Calculated properties

a 3-atom Mo cluster on graphene, lowest form found, unreacted with the surface
functional: DFT (PBEsol)
remark: the same calculation in r2SCAN+rVV10 missed its lab check; the program warned about an electronic state
detachment energy of one atom to an isolated adatom: 4.20 eV

MoCl<sub>5</sub> on Si-terminated hexagonal MoSi<sub>2</sub>(10-11)
functional: rev-vdW-DF2
remark: this method missed its lab check; the surface itself rearranges
ΔE<sub>ads</sub> (negative for stable adsorption): -3.06 eV
energy of formation from Mo(s), HCl(g) and H<sub>2</sub>(g): -3.73 eV

amorphous Ta2O5 with 4.7 OH per nm², reaction C3H9OSi* + H2 → C3H10OSi + H* at a full inhibitor layer of (dimethylamino)trimethylsilane (bound by SiMe3(NMe2) + H* → SiC3H9* + C2H7N; 3.9 per nm²), 1.27 nm² cell, gas at 10 Pa
functional: transition-state theory on r²SCAN+rVV10
remark: this method missed its lab check on layers' densities and losses; one patch of a glass that a learned potential made; the loss may only thin the layer; the slab has a lower form
log10(net TOF / s⁻¹) at 150 °C, without competing reactions: -17.3
log10(net TOF / s⁻¹) at 250 °C, without competing reactions: -13.1
log10(net TOF / s⁻¹) at 350 °C, without competing reactions: -10.6
log10(net TOF / s⁻¹) at 450 °C, without competing reactions: -8.7

(10-14) CoCl<sub>2</sub>, reaction Co* + 2 Cl* + HBr(g) → Co vacancy + CoClBr(g) + HCl(g) at a top Co atom (originally bonded to 5 Cl), 1.49 nm² cell
functional: ωB97M-V//r²SCAN+rVV10
remark: r2SCAN+rVV10 missed its lab check on which materials etch
overall reaction energy, normalized per atom removed: 2.98 eV

gas-phase ligand exchange Ir(acac)(cod) + AlH3 → IrH(cod) + AlH2(acac), acac: acetylacetonate, cod: 1,5-cyclooctadiene
functional: ωB97X-D3(BJ)
internuclear separation of the reacting Ir–O bond in the first reactant: 2.06 Å
Ir–O Mayer bond order in the first reactant (reacting bond): 0.87
Hirshfeld charge of Ir in the first reactant: 0.20 e
bond distance d(Al–H) (reactant 2, reacting bond): 1.59 Å
Mayer bond index for the Al-H bond that reacts in the second reactant: 0.95
Hirshfeld charge of the aluminum atom in the second reactant: 0.49 e

the reaction SiHCl2* → SiCl2* + H* on Mo(321)
functional: optB88-vdW//rev-vdW-DF2
remark: the same calculation in rev-vdW-DF2 missed its lab check; a reactant or product has no intact minimum; further bonds break past the saddle
activation barrier relative to the adsorbed reactant: 0.12 eV

supported Ti_2 cluster on a single layer of MoS<sub>2</sub>, lowest form found, unreacted with the surface
functional: r²SCAN+rVV10
remark: this method missed its lab check; rests on an intact structure that is metastable against reacting with the surface
per-atom dissociation energy of the supported cluster into isolated adatoms: 0.46 eV
detachment energy of one atom to an isolated adatom: 0.93 eV
per-atom energy with the bulk metal as zero: 1.99 eV
E<sub>b</sub> = (E<sub>slab</sub> + n E<sub>atom</sub> − E<sub>cluster</sub>/slab)/n: 2.88 eV

Ge–H bond scission in GeF<sub>3</sub>-H by F⁻(aq), 3 further explicit waters, etchant at 1 mol/L, an alternative to the lowest path found, associative path
functional: PBE0-D3(BJ)/SMD//B3LYP-D4
remark: this method missed its lab check; rough, as a constrained structure stands in for a saddle; ωB97M-V's barriers for Ge and SiGe are far above those from measured etch rates
largest free energy barrier at 25 °C measured from the reactants or any preceding minimum: 87.2 kJ mol⁻¹

single copper atom on the (100) face of tantalum
functional: r²SCAN+rVV10
remark: this method missed its lab check on metal adatoms
energy change on adsorbing an isolated atom on the surface (negative if bound): -4.004 eV

CH<sub>3</sub>NC adsorbed on the Mo/N-terminated (001) surface of β-Mo<sub>2</sub>N
functional: r²SCAN+rVV10//rev-vdW-DF2
remark: the same calculation in rev-vdW-DF2 missed its lab check
E<sub>form</sub> (ref. CH<sub>4</sub>(g), NH<sub>3</sub>(g), H<sub>2</sub>(g)): 1.85 eV

benzotriazole adsorbed on bare Ir(111), coverage 0.98 per nm², intact
functional: rev-vdW-DF2
remark: the same calculation in r2SCAN+rVV10 missed its lab check
binding energy to the surface (negative if bound): -1.93 eV

the aqueous cleavage of the Si-Si bond of SiF-Si across the dimer of a nine-atom cage cut from Si(100) and capped with H (a cluster model of silicon) by HF, 3 further explicit waters, etchant at 1 mol/L, associative path
functional: r²SCAN-D4/SMD//B3LYP-D4
remark: this method missed its lab check
Gibbs free energy of the reactant complex relative to the separated reactants at 25 °C: 29.5 kJ mol⁻¹
Gibbs free energy of the first transition state (Si-F bond formation and H transfer) relative to the separated reactants at 25 °C: 50.0 kJ mol⁻¹
ΔG of the first intermediate (adduct) vs. separated reactants at 25 °C: 43.4 kJ mol⁻¹
Gibbs energy change from the separated reactants to transition state 2 (Si–Si bond scission) at 25 °C: 69.9 kJ mol⁻¹
ΔG(IM2) relative to isolated reactants (bond cleaved, new group on central atom, T = 25 °C): 59.1 kJ mol⁻¹
product-complex free energy at 25 °C, referenced to the free reactants: -63.8 kJ mol⁻¹